{"compound": "carbon (C)", "space_group": "Fd-3m, No. 227", "system": "pure shear stress on the (110) plane in the [1-10] direction", "method": "DFT (r2SCAN)", "ε⊥ (normal to the slip plane) at shear strain γ = 21% [%]": -0.3, "ε⊥ (normal to the slip plane) at shear strain γ = 24.5% [%]": -0.3, "ε⊥ (normal to the slip plane) at shear strain γ = 28% [%]": -0.5, "ε⊥ (normal to the slip plane) at shear strain γ = 31.5% [%]": -0.7, "ε⊥ (normal to the slip plane) at shear strain γ = 35% [%]": -0.9, "ε⊥ (normal to the slip plane) at shear strain γ = 38.5% [%]": -1.1}
{"compound": "clean Ir(111)", "system": "O atom (bonded to C, and to Ir of the surface; one of 2 alike) of intact adsorbed W(CO)6, adsorbed at an areal density of 0.98/nm²", "method": "r2SCAN+rVV10", "remark": "at best metastable, as a reacted form is lower", "d_O-C [angstrom]": 1.22, "O–Ir bond length to the surface [angstrom]": 2.22, "vertical position with respect to the top non-H surface atom prior to adsorption [angstrom]": 2.2}
{"compound": "wurtzite AlN(0001) slab between two WSi2(110) contacts held at equal potential", "system": "8 cation planes thick, tetragonal WSi2 strained to fit the film, abrupt single-domain model, planes counted from the interface that the polarization points away from", "method": "r2SCAN+rVV10", "remark": "not checked against measurements; an electrode reconstructed", "local density of states at the Fermi energy in cation plane 1 [per eV per cation]": 0.0066, "local density of states at the Fermi energy in cation plane 2 [per eV per cation]": 0.00049, "local density of states at the Fermi energy in cation plane 3 [per eV per cation]": 5e-05, "local density of states at the Fermi energy in cation plane 4 [per eV per cation]": 1e-05, "local density of states at the Fermi energy in cation plane 5 [per eV per cation]": 3.3e-05, "local density of states at the Fermi energy in cation plane 6 [per eV per cation]": 0.00044}
{"compound": "aluminium nitride (AlN)", "space_group": "P6_3mc, No. 186", "system": "ordered C-for-Al substitution (1 per 8 Al sites), wurtzite, charge-neutral Al7CN8 supercell, space group P3m1, (10-10)[-12-10] shear, other stress components relaxed", "method": "RPBE", "true shear stress τ at γ = 19.2% [GPa]": 16.4, "true shear stress τ at γ = 21% [GPa]": 16.5, "true shear stress τ at γ = 22.8% [GPa]": 16.0, "true shear stress τ at γ = 24.5% [GPa]": 14.3}
{"compound": "Si0.5Ge0.5(100)-2×1 capped with one Cl per dimer atom", "system": "etch step (*Ge)(*Si)SiCl2 + HCl(g) → (*Si)SiCl3 + *GeH (HCl breaking the Si-Ge back bond; once the site has reacted with 1 HCl), 1.22 nm² surface cell", "method": "transition-state theory on r2SCAN+rVV10", "remark": "this method missed its lab check on barriers; includes the strain of a crowded layer; one random arrangement of the alloy", "log10(rate/s⁻¹) per free site, from the gas at 1 Torr and 25 °C": -21.4, "log10(rate/s⁻¹) per free site, from the gas at 1 Torr and 250 °C": -11.2, "log10(rate/s⁻¹) per free site, from the gas at 1 Torr and 600 °C": -5.6, "log10 of the first-order rate constant in s⁻¹ for reaction of the adsorbed reactant at 25 °C": -15.1, "log10 of the first-order rate constant in s⁻¹ for reaction of the adsorbed reactant at 250 °C": -4.0}
{"compound": "rutile cell of 12 TiO2 formula units with 2 Ti replaced with Dy and 1 O atom removed", "system": "most stable configuration found, fully relaxed cell, P1 symmetry, parent rutile axes a ≤ b, monodomain response at 0 K and fixed strain", "method": "r2SCAN+rVV10 with PBEsol's Born charges and ε∞", "remark": "this method missed its lab check; the rutile cell is partly reconstructed; the rutile cell can't hold a distortion that may lower it; the cell is polar, so this may be a frozen ferroelectric's response; undoped rutile TiO2 comes out much too soft", "effective k value along c over ±1 MV/cm": 59.0, "ΔPc at 1 MV/cm (E ∥ c, stiffer sense) [μC cm⁻²]": 4.24, "U_stored (1 MV/cm, E ∥ c, stiffer polarity) [J/cm³]": 2.07, "field-induced polarization at 1 MV/cm along c (softer field polarity) [μC cm⁻²]": 6.03, "volumetric energy density stored on charging to 1 MV/cm along c with the softer bias polarity [J/cm³]": 3.35}
{"compound": "the gas-phase ligand exchange AlCl3 + SiH(CH3)3 → AlHCl2 + SiCl(CH3)3", "method": "CCSD(T)//ωB97X-D3(BJ)", "remark": "not checked against measurements", "enthalpy of the singlet transition state relative to the separated reactants at 298 K [kJ mol⁻¹]": 47.1}
{"compound": "a free-standing (010) film of 8 cation layers cut from monoclinic (P21/c) HfO2", "system": "bare", "method": "r2SCAN+rVV10", "remark": "the same calculation in HSE06 missed its lab check; the k-mesh can miss a band edge", "E_vac − E_VBM(bulk) averaged over both surfaces [eV]": 8.26}
{"compound": "columbium (Nb)", "space_group": "Im-3m, No. 229", "system": "free-standing (100) slab, 2.99 nm thick,, number of atomic layers N = 18", "method": "DFT (r2SCAN)", "DOS at EF [states/(eV atom)]": 1.22}
{"compound": "O interstitial in amorphous In-Zn-O (In:Zn = 5:1)", "system": "Fermi level at the CBM, chemical potential set by ½O2, site forming a peroxide-type O–O dimer in the 0 charge state, with In neighbors at 2.11 and 2.17 Å from one atom and 2.12 and 2.16 Å from the other", "method": "HSE06 (relaxed in HSE06)", "remark": "a learned potential made the glass; not checked against measurements, and a related check on crystals missed; one site in one model; includes a lasting rearrangement of the glass", "charged-state formation energy (q = -2) [eV]": -0.15}
{"compound": "reaction Al(CH3CH(CH2)CH3)2(Me-amd)* → Al(CH3CH(CH2)CH3)(Me-amd)* + CH3CH(CH2)CH3* on Al-terminated θ-CuAl2(001)", "system": "Me-amd: N,N'-dimethylacetamidinate", "method": "harmonic transition-state theory on RPBE//rev-vdW-DF2", "remark": "the reactant is unbound in this method, so this means little", "log10 of the forward rate constant in s⁻¹ at 200 °C": 2.6, "log10 of the forward rate constant in s⁻¹ at 300 °C": 4.3, "log10 of the forward rate constant in s⁻¹ at 400 °C": 5.4}
{"compound": "RhSn", "space_group": "P213", "system": "r2SCAN structure", "method": "PBEsol + Boltzmann transport with a constant mean free path", "remark": "the same calculation in r2SCAN missed its lab check; the mean Hall coefficient's sign depends on the scattering that is assumed", "low-field ordinary Hall constant at 295 K (positive if hole-like) [×10⁻¹⁰ m³/C]": 22.7}
{"compound": "H-occupied O vacancy in amorphous In-Ga oxide with In:Ga = 2:1", "system": "site-averaged, N = 3, first shell 2 In + 2 Ga, EC − EF = 0, w.r.t. ½O2 and ½H2", "method": "hybrid DFT (HSE06)", "remark": "a learned potential made the glass; not checked against measurements; some of its traps are shallow in r2SCAN, and may ionise in a larger cell", "charged-state formation energy (q = -1) [eV]": 5.11}
{"compound": "beta-Si3N4 (0001) with 6.0 OH and 6.0 NH groups per nm²", "system": "reaction O-H* + Ru(cymene)(chd) → O-Ru(chd)(cymene·H)* (Ru(cymene)(chd) = (1,3-cyclohexadiene)(p-cymene)ruthenium), 1.50 nm² supercell", "method": "rev-vdW-DF2//r2SCAN+rVV10", "remark": "r2SCAN+rVV10 missed its lab check on barriers; a lower path may exist; the saddle may be that of another motion; the slab has a lower form", "activation energy from the adsorbed state [eV]": 1.55, "ΔETS (vs. separated reactants) [eV]": 0.83}
{"compound": "InGaZnO4 with an amorphous structure", "system": "O atom (bonded to 4 In; 2.46 Å from the defect) at an O vacancy (charge 0; the missing O was bonded to 3 In and 1 Zn; nearest metals In at 1.3 Å, In at 2.1 Å, Zn at 2.2 Å, In at 2.9 Å and Ga at 3.0 Å)", "method": "DFT (r2SCAN)", "remark": "not checked against measurements; a learned potential made the glass; with the core hole its sign may differ", "initial-state O 1s core-level binding energy shift relative to the O average in the defect-free film [eV]": 0.69, "O 1s binding energy shift in the initial-state approximation, relative to the same atom without the defect [eV]": 0.41}
{"compound": "gaseous NbF5(CO)", "system": "name: carbonylpentafluoroniobium", "method": "binary-encounter-Bethe (BEB) theory on Hartree-Fock orbitals with an ωB97M-V threshold", "remark": "not checked against measurements; its ionization threshold is unsure; Hartree-Fock's electronic state may differ from DFT's", "electron-impact total ionization cross section (TICS) at 15 eV [Å²]": 0.0215, "electron-impact total ionization cross section (TICS) at 20 eV [Å²]": 0.547, "electron-impact total ionization cross section (TICS) at 30 eV [Å²]": 3.60, "electron-impact total ionization cross section (TICS) at 50 eV [Å²]": 7.19, "electron-impact total ionization cross section (TICS) at 70 eV [Å²]": 8.91, "electron-impact total ionization cross section (TICS) at 100 eV [Å²]": 9.85}
{"compound": "gaseous Nb(NtBu)H2", "system": "name: (tert-butylimido)dihydridoniobium", "method": "ωB97M-V//ωB97X-D3(BJ)", "remark": "not checked against measurements; a ground state's spin is unsure", "adiabatic ionisation energy to the rearranged cation [eV]": 6.86}
{"compound": "Mo on Ru's site in amorphous Ru37Ta37N26", "system": "mean over sites", "method": "PBEsol on r2SCAN geometries", "remark": "not checked against measurements; a learned potential made the glass; only 2 sites gave a value; sites were chosen for an easy hop of the host's atom", "solute–vacancy binding energy for an adjacent Ru vacancy (positive = attraction) [eV]": 0.10, "jump barrier into an adjacent ruthenium vacancy [eV]": 0.87, "vacancy-hop activation energy relative to Ru self-diffusion (migration barrier difference minus binding energy) [eV]": -0.62}
{"compound": "gas-phase dissociative ionization e⁻ + NMe → N⁺ + CH3 + 2 e⁻", "method": "ωB97M-V//ωB97X-D3(BJ)", "remark": "not checked against measurements", "0 K thermochemical limit for the reaction [eV]": 17.76}
{"compound": "CsCl-type RuSi(110) slab with Ru/Si termination and a NH2 adsorbate layer", "system": "surface cell area 0.97 nm²", "method": "r2SCAN+rVV10//rev-vdW-DF2", "remark": "not checked against measurements", "mean formation energy per adsorbate at 14.4 per nm², against NH3(g) and H2(g) [eV]": 0.24}
{"compound": "the gas-phase dissociative electron attachment e⁻ + VO(NH2)3 → VO(NH2)2⁻ + NH2", "method": "PBE0-D3(BJ)//ωB97X-D3(BJ)", "remark": "not checked against measurements", "0 K thermochemical limit for the reaction [eV]": 2.15}
{"compound": "process 1/2 Ga2Br6 (solid) → GaBr3 (gas)", "system": "molecular crystal, sp. gr. P21/c, Z(primitive) = 2", "method": "rev-vdW-DF2", "remark": "this method missed its lab check on differences between like compounds; this functional's sublimation energies depend on the pseudopotentials", "static sublimation energy without vibrational contributions [kJ mol⁻¹]": 91.0, "subl. enthalpy (298 K) [kJ mol⁻¹]": 86.1}
{"compound": "amorphous SiO2 with a surface OH density of 4.1 nm⁻²", "system": "band of the bend of OH bonded to Si (mixed with the Si-O stretch of OH bonded to Si; motion of the slab's own bonds; the lower in wavenumber of 2 such; one mode per cell) at the reacting site before the step O-H* + O-SiH3* → (O)2SiH2* + H2 (earlier: SiH3(NiPr2) binds at O-H and loses NiPr2 as HNiPr2), cell area 1.5 nm²", "method": "r2SCAN+rVV10", "remark": "not checked against measurements; one small patch, and a learned potential made the glass", "surface-normal component of the infrared intensity per cell [km/mol]": 1.7}
{"compound": "2H-molybdenum(IV) telluride", "system": "C_Te", "method": "hybrid DFT (HSE06)", "nearest-neighbour C–Mo distance, charge state -1 [angstrom]": 1.99, "off-center displacement of C (charge state -1) [angstrom]": 0.98}
{"compound": "Si(100)-(2×1), with one F on each dimer atom", "system": "one impact of a neutral 50 eV Ar atom, incident along the normal, on a line that passes 1.31 Å from Si 2.5 Å below the top and 0.63 Å from Si 3.9 Å below the top, slab at 0 K", "method": "DFT (r2SCAN)", "remark": "not checked against measurements; one trajectory, not a mean", "lasting energy change (of the relaxed slab holding the Ar and whatever left it, at rest, over the untouched slab and the free projectile) [eV]": 5.96}
{"compound": "germanium (Ge)", "system": "Mg_i, q = +2, no scattering by free electrons or holes", "method": "HSE06 (partly with r2SCAN force constants) + T-matrix and Boltzmann transport", "remark": "the same calculation in r2SCAN missed its lab check on dopants that give free carriers", "kL (300 K, defect conc. 1e17 cm⁻³) [W/m·K]": 66.5, "κph (T = 300 K, n_def = 1 × 10¹⁸ cm⁻³) [W/m·K]": 66.2, "lattice thermal conductivity at 300 K for a defect concentration of 1 × 10¹⁹ cm⁻³ [W/m·K]": 64.2, "kph (300 K, defect conc. 1e20 cm⁻³) [W/m·K]": 53.2, "phonon thermal conductivity at 300 K and a defect density of 1 × 10²¹ cm⁻³ [W/m·K]": 33.6}
{"compound": "hydroxyl-covered (0001) face of alpha-Al2O3 with 15.3 bridged OH groups/nm²", "system": "band of the O-H stretch of hydrogen-bonded OH bonded to two Al and Hf (the lower in wavenumber of 2 such; one mode per cell) at the reacting site after the step O-HfCl3* + H2O → O-HfCl2(OH)* + HCl (earlier: HfCl4 binds at O-H and loses Cl as HCl), cell area 1.4 nm²", "method": "r2SCAN+rVV10", "remark": "not checked against measurements; the product may have lower forms", "surface-normal component of the infrared intensity per cell [km/mol]": 4.5}
{"compound": "the reaction CH3C(O)2CHC(CH2)O* → CH3C(O)2CC(CH2)O* + H* on Rh(211)", "method": "RPBE//rev-vdW-DF2", "remark": "not checked against measurements", "reaction energy relative to isolated adsorbed species, without coadsorbate interactions [eV]": 0.01}
{"compound": "surface reaction MoO2I(a) → MoOI(a) + O(a) on the Si termination of hexagonal MoSi2(10-11)", "method": "rev-vdW-DF2", "remark": "this method missed its lab check; no saddle, as the path falls straight to the products", "barrier along the proposed path, relative to the adsorbed reactant [eV]": 0.88}
{"compound": "isolated Ni adatom on free-standing graphene containing a Stone-Wales defect", "method": "HSE06+rVV10 on r2SCAN+rVV10 geometries", "remark": "the same calculation in r2SCAN+rVV10 missed its lab check", "depth of the deepest binding site below the free-atom energy (positive if bound) [eV]": 1.04, "ETS (through-sheet penetration, free atom = 0) [eV]": 2.50, "most favourable site energy, adatom on the perfect sheet taken as zero [eV]": -0.47, "saddle-point energy for permeation through the sheet, relative to an adatom on the pristine sheet [eV]": 3.07}
{"compound": "monoclinic zirconium oxide", "system": "Na_Zr", "method": "DFT (r2SCAN)", "remark": "this charge state isn't settled", "nearest-neighbour Na–O distance, charge state +1 [angstrom]": 2.05, "off-center displacement of Na (charge state +1) [angstrom]": 0.67, "nearest-neighbour Na–O distance, charge state -1 [angstrom]": 2.19, "off-center displacement of Na (charge state -1) [angstrom]": 0.21}
{"compound": "reaction Ru(cymene)(tmm)* → Ru(cymene)* + tmm* on Ru(0001) precovered with 10.1 H per nm²", "system": "1.59 nm² cell, cymene: p-cymene, tmm: trimethylenemethane", "method": "harmonic transition-state theory on optB88-vdW//rev-vdW-DF2", "remark": "the same calculation in rev-vdW-DF2 missed its lab check on clean surfaces' barriers; the search may have missed a lower arrangement of the layer; the path may rise further; only an estimate, as no saddle converged; may be too fast, as any rise to the separated fragments isn't counted", "log10 of the forward rate constant in s⁻¹ at 200 °C": 11.5, "log10 of the forward rate constant in s⁻¹ at 300 °C": 11.7, "log10 of the forward rate constant in s⁻¹ at 400 °C": 11.9}